First-principles data

We ran MACE-MPA-0 (machine-learned potential) on orthorhombic C6NbSi4Ti (space group No. 25) and found that its heat of formation is -0.15 eV per atom.
We ran LDA on tetragonal ordered MnRu2Al1.5In1.5 (space group No. 139) (remark: doubtful: it includes the strain energy of another functional's geometry) and found that its heat of formation is -0.07 eV per atom.
We ran r2SCAN+D4 on rhombohedral indium gallium phosphide (In5Ga2P7) (space group No. 160) and found that its heat of formation is -0.38 eV per atom.
We ran r2SCAN on rhombohedral HgPb3STe3 (space group No. 160) and found that its heat of formation is -0.29 eV per atom.
When monoclinic sodium thallium tantalum oxide (NaTl2TaO4) (space group No. 8) is calculated with N12, the heat of formation is -1.81 eV per atom.
When orthorhombic ordered Hf0.25Zr0.5Ti0.25N (space group No. 25) is calculated with PBEsol, the heat of formation is -1.83 eV per atom.
When Sc2HfPt3 (space group Immm) is calculated with HSE06, the heat of formation is -1.35 eV per atom.
We ran PBEsol on LaAu2Zn2 (space group I4/mmm) and found that its heat of formation is -0.55 eV per atom.